{"formula": "AgCu2Sn", "sg": "Ama2, orthorhombic", "xc": "PET-MAD-S 1.6 (machine-learned potential)", "formation energy from the elements [eV per atom]": 0.10}
{"formula": "kesterite Li2CuPS4", "xc": "DFT-LDA", "formation energy from the elements [eV per atom]": -0.84}
{"formula": "Hf2PbGeO8", "sg": "Cmm2, orthorhombic", "xc": "r2SCAN meta-GGA", "formation energy from the elements [eV per atom]": -2.50}
{"formula": "ordered Ta0.5Nb0.5Mn", "sg": "P4/mmm, tetragonal", "xc": "BEEF-vdW", "formation energy from the elements [eV per atom]": -0.22}
{"formula": "NbSiAs", "sg": "P4/nmm, tetragonal", "xc": "DFT (PBEsol)", "formation energy from the elements [eV per atom]": -0.68}
{"formula": "Zn3In2Se6", "sg": "R3, rhombohedral", "xc": "DFT (PBEsol)", "formation energy from the elements [eV per atom]": -0.58}
{"formula": "ZnAu2Sn", "sg": "Fm-3m, cubic", "xc": "r2SCAN meta-GGA", "formation energy from the elements [eV per atom]": 0.04}
{"formula": "Ru2Ni", "sg": "P-62m, hexagonal", "xc": "r2SCAN meta-GGA", "formation energy from the elements [eV per atom]": 0.13}
{"formula": "V4CoAg", "sg": "P4/mmm, tetragonal", "xc": "SevenNet-l3i5 (machine-learned potential)", "formation energy from the elements [eV per atom]": 0.12}
{"formula": "NbCoMo4", "sg": "Cmm2, orthorhombic", "xc": "HSE06 hybrid DFT", "remark": "doubtful: a missing or small moment may come from starting with too little spin, or none", "formation energy from the elements [eV per atom]": 0.19}
{"formula": "Ti3InN", "sg": "Pmmm", "xc": "PET-OMAD-S (machine-learned potential)", "formation energy from the elements [eV per atom]": -1.01}
{"formula": "YTiNi4Ga2", "sg": "P-6m2, hexagonal", "xc": "SevenNet-l3i5 (machine-learned potential)", "formation energy from the elements [eV per atom]": -0.55}
{"formula": "Au2TiAl", "sg": "P4/mmm, tetragonal", "xc": "optB88-vdW", "remark": "doubtful: it includes the strain energy of another functional's geometry", "formation energy from the elements [eV per atom]": -0.41}
{"formula": "Cd5BeS4Se2", "sg": "Pmm2, orthorhombic", "xc": "BEEF-vdW", "formation energy from the elements [eV per atom]": -0.66}
{"formula": "RbAgH3", "sg": "I4/mmm, tetragonal", "xc": "HSE06 hybrid DFT", "formation energy from the elements [eV per atom]": 0.03}
{"formula": "Y2Rh2In", "sg": "Immm, orthorhombic", "xc": "HSE06 hybrid DFT", "formation energy from the elements [eV per atom]": -0.96}
{"formula": "TaSe2H", "sg": "R3m, rhombohedral", "xc": "r2SCAN+D3(BJ)", "formation energy from the elements [eV per atom]": -0.85}
{"formula": "La3Y3MgIn2Al3", "sg": "Imm2, orthorhombic", "xc": "r2SCAN meta-GGA", "formation energy from the elements [eV per atom]": -0.45}
{"formula": "Na2MoO2Se2", "sg": "C2/c, monoclinic", "xc": "DFT (PBEsol)", "formation energy from the elements [eV per atom]": -1.31}
{"formula": "Sb4O4TeS", "sg": "Cmmm, orthorhombic", "xc": "r2SCAN+rVV10", "formation energy from the elements [eV per atom]": -0.87}
{"formula": "Au2InScSe3S", "sg": "P1", "xc": "r2SCAN meta-GGA", "formation energy from the elements [eV per atom]": -0.76}
{"formula": "NbWS4", "sg": "Amm2, orthorhombic", "xc": "rVV10", "formation energy from the elements [eV per atom]": -1.02}
{"formula": "Cs6OTe2", "sg": "P-3m1, trigonal", "xc": "MACE-MPA-0 (machine-learned potential)", "formation energy from the elements [eV per atom]": -1.06}
{"formula": "TiTaW2", "sg": "F-43m, cubic", "xc": "PET-OMAD-S (machine-learned potential)", "formation energy from the elements [eV per atom]": -0.04}
{"formula": "BaHN", "sg": "I4mm, tetragonal", "xc": "RPA@r2SCAN", "formation energy from the elements [eV per atom]": -0.66, "lab value": "BaHN (Fm-3m): formation enthalpy = -53.8 kcal/mol, or -0.778 eV/atom (298 K)"}
{"formula": "Rh2CuAl3", "sg": "P4/mmm, tetragonal", "xc": "HSE06 hybrid DFT", "remark": "doubtful: it includes the strain energy of another functional's geometry", "formation energy from the elements [eV per atom]": -0.98}
{"formula": "MoCu", "sg": "P21/m, monoclinic", "xc": "DFT-LDA", "remark": "doubtful: it includes the strain energy of another functional's geometry", "formation energy from the elements [eV per atom]": 0.17}
{"formula": "CsSnFBr2", "sg": "P21/m, monoclinic", "xc": "DFT (PBEsol)", "formation energy from the elements [eV per atom]": -1.76}
{"formula": "Ga5N2P2As", "sg": "R3m", "xc": "optB88-vdW", "remark": "doubtful: it includes the strain energy of another functional's geometry", "formation energy from the elements [eV per atom]": -0.22}
{"formula": "NbFePt2", "sg": "P4/mmm, tetragonal", "xc": "r2SCAN meta-GGA", "formation energy from the elements [eV per atom]": -0.46}
{"formula": "MoSnS4", "sg": "I-4, tetragonal", "xc": "r2SCAN+rVV10", "remark": "doubtful: it includes the strain energy of another functional's geometry", "formation energy from the elements [eV per atom]": -0.43}
{"formula": "PbGe5P6", "sg": "Cm, monoclinic", "xc": "HSE06+D3(BJ)", "formation energy from the elements [eV per atom]": 0.10}